La2GeBr2 [P-3m1], +2.25% shear strain between [1-100] and [11-20] by HLE16 (remark: doubtful) → hole eff. mass (directional harmonic avg.) 2.829 m₀
Ba3SrNb2O9 [P-3m1], +4.5% shear strain between [0001] and [11-20] by r2SCAN meta-GGA (remark: doubtful) → hole eff. mass (directional harmonic avg.) 2.114 m₀
In2Se5 [Cc] by HLE16 → hole eff. mass (directional harmonic avg.) 1.783 m₀
orthorhombic Pb3STe2 [Immm] by HSE06 hybrid DFT (remark: doubtful) → hole eff. mass (directional harmonic avg.) 0.134 m₀